Computed values

At the HSE06 level, a N interstitial defect in monoclinic HfO2 in P2_1/c, #14 (with the pure elements as reservoirs) (remark: a lower state may be missing; not checked against measurements) shows a defect formation energy of the -1 charge state for EF at the valence band edge of 7.50 eV. At the RPBE//r2SCAN+rVV10 level, the reaction 1/2 Br2(g) → Br(surface) on germanium (100) surface, initially bare with p(2×2) buckled dimers, with 7.8 × 10¹⁴ Br atoms/cm² adsorbed (1.28 nm² cell) (remark: r2SCAN+rVV10 missed its lab check on metals; a rebuilt layer, which a real surface needn't reach) shows a coverage-averaged reaction energy, 0 → this coverage of -1.15 eV and a mean energy of reaction for raising the coverage from 6.2 per nm² to this value of -0.05 eV. At the harmonic transition-state theory on r2SCAN+rVV10//rev-vdW-DF2 level, the reaction Co(iPr-amd)2* → Co(CH3CH(CH2)NC(CH3)NCH(CH3)CH3)(iPr-amd)* + H* on Co(0001) (iPr-amd: N,N'-diisopropylacetamidinate) (remark: the same calculation in rev-vdW-DF2 missed its lab check on barriers; its magnetic state may differ from rev-vdW-DF2's; may be bound too weakly, as this method favours another spin) shows a log10 k_fwd (s⁻¹) at 200 °C of -0.2, a log10 k_fwd (s⁻¹) at 300 °C of 1.7, a log10 k_fwd (s⁻¹) at 400 °C of 3.1, a common logarithm of the rate constant of the back reaction in s⁻¹ per site, at 300 °C and unit coverages of -2.9 and a log10 of the reactive uptake coefficient per gas-surface collision at T = 300 °C of 0.0. At the LAK on r2SCAN geometries level, an O atom (bonded to 2 In and 2 Ga at 1.92 to 2.25 Å) in amorphous InGaZnO4 (cooled at 3 K/ps) (defect-free, quenched sample 1) (remark: such values missed their lab check; a learned potential made the glass) shows a ¹⁷O C_Q of -1.53 MHz. At the PBEsol on r2SCAN+rVV10 geometries level, a shorted capacitor of wurtzite Al0.75Y0.25N (0001) between N-ended NbN(111) electrodes (8 cation planes thick, ordered alloy with zigzag chains of the rarer cation, rock-salt NbN strained to fit the film, abrupt single-domain model) (remark: the same calculation in HSE06 missed its lab check; the electrode is strained by up to 7.4%; an electrode reconstructed) shows an n-type Schottky barrier with polarisation pointing away from the interface of 1.83 eV, a Schottky barrier for electrons ΦBn (P toward the contact) of 1.54 eV, a hole barrier Φh at the interface with negative bound polarization charge of 0.94 eV and a hole injection barrier at the electrode to which the polarization points of 1.23 eV. According to r2SCAN+rVV10, the reaction Si-N + HF → Si-F + H-N of one molecule with one Si-N bond in hydrogenated silicon nitride glass (SiN:H, H atomic fraction 20%) represented by Si44N62H26 (at one 1.76 Å bond picked as typical, with the attacked Si bonded to 4 N, and the leaving N to 1 H and 2 Si at angles of 103° and 121° to the bond) (remark: barely checked against measurements; the glass is a bond-switching model; probably about 0.2 eV too low, to judge by coupled cluster on molecules; the attacked bond doesn't fully break) has a transition-state energy relative to the gas-phase molecule and pristine glass of 0.63 eV and an activation energy relative to the molecule's lowest-energy state next to the bond of 0.79 eV. According to r2SCAN, lanthanum-doped wurtzite Al0.67Sc0.33N (8.33% of cation sites) ((0001) film at +2% biaxial strain, one quasi-random Al28Sc16La4N48 cell) (remark: not checked against measurements) has a lattice parameter a of 3.400 Å and a unit-cell dimension along the c axis of 4.994 Å. According to optB88-vdW on rev-vdW-DF2 geometries, an ordered monolayer of the thiol C18H38S (R-SH → RS* + H*, R = octadecyl, H* on a surface anion) on bare m-ZrO2(-111) surface (2.25 molecules per nm², 1 per cell) (remark: this kind of calculation missed its lab check; such changes were mostly too negative) has a coating-induced vacuum level shift without band bending of -0.70 eV. According to r2SCAN ΔSCF on r2SCAN+rVV10 geometries, a Hf atom (bonded to 4 Cl, and to 3 N of the surface) of intact adsorbed HfCl4 on bare (0001)-oriented β-Si3N4 surface (coverage 0.67 per nm²) (remark: not checked against measurements; the surface is metastable, as it has a lower form; partly dissociated, with a bond stretched by over 18%; less sure, as electrons probably drifted into a level that the hole pulls down; less sure for a transition metal in a compound) has a Hf 4f7/2 XPS peak shift in binding energy, referenced to Hf with 4 bonded Cl neighbours in HfCl4 vapour of -1.73 eV and a final-state contribution to the Hf 4f7/2 core-level shift relative to Hf bonded to 4 Cl in gas-phase HfCl4 of -1.59 eV. At the HSE06 level, Si-site N in zincblende SiGe (an ordered alloy, in its lowest form at each charge) (remark: not checked against measurements) shows a hydrostatic strain-induced shift in formation energy for charge state q = 0 at ΔV/V = -1.5% of -174 meV, a hydrostatic strain-induced shift in formation energy for charge state q = 0 at ΔV/V = +1.5% of 164 meV, an E_f(ε) − E_f(0) for charge state q = 0, biaxial strain ε = -2% in the (001) plane, most favorable orientation of -328 meV, an E_f(ε) − E_f(0) for charge state q = 0, biaxial strain ε = +2% in the (001) plane, most favorable orientation of 258 meV, a strain-induced shift in formation energy for the lowest-energy defect orientation, uniaxial stress along [110], -1% strain, q = 0 of -75 meV and a strain-induced shift in formation energy for the lowest-energy defect orientation, uniaxial stress along [110], +1% strain, q = 0 of 64 meV. According to DD-PBE0, interstitial H in amorphous In-Zn-O with an In/Zn atomic ratio of 1/3 (153-atom sample no. 6, Fermi level at the conduction band minimum, against ½H2) (remark: a learned potential made the glass; the activation energy is too high, to judge by measurements) has a sum of the lowest formation energy and the long-range migration barrier, charge +1 of 0.38 eV. According to LDA on r2SCAN+rVV10 geometries, an unsupported (-111) nanosheet comprising 6 cationic layers of m-HfO2 (P21/c) (bare, doped with 2 Sm for Hf and 1 O vacancy per 44 Å² cell, dopants in the outermost cation layer) (remark: the same calculation in r2SCAN+rVV10 missed its lab check) has a segregation energy from the film's middle (negative if favorable) of -1.324 eV per Sm. According to ωB97M-V//ωB97X-D3(BJ), the gas-phase dissociation SiH2(NEtMe)⁺ → SiH2 + NEtMe⁺ (rearranged) (remark: not checked against measurements) has a dissociation energy at 0 K of 1.89 eV. According to r2SCAN+rVV10, an SnS-type monolayer of SnS (at +2% strain along the armchair axis with the other axis held, relaxed from a polar start) (remark: not checked against measurements) has a min. Sn-S bond length (Sn CN 5) of 2.57 Å and a longest Sn-S distance for 5-coordinate Sn of 3.36 Å. According to rev-vdW-DF2, the reaction Ru(PhEt)(chd)* → Ru(PhEt)* + chd* on Ru(0001) (PhEt: ethylbenzene, chd: 1,3-cyclohexadiene) (remark: this method puts whole depositions too far uphill) has a reaction energy at infinite separation of the adsorbed species of -2.22 eV. According to ωB97X-D3(BJ), the gas-phase oxidative addition Rh(MeCp) + NH3 → RhH(MeCp)(NH2) has a net charge on the Rh atom in reactant 1 by Hirshfeld partitioning of 0.23 e, a second reactant's reacting N–H bond length of 1.01 Å, a BO_Mayer(N–H) of the reacting bond in reactant 2 of 1.00 and a Hirshfeld partial charge on the N atom of the second reactant of -0.33 e.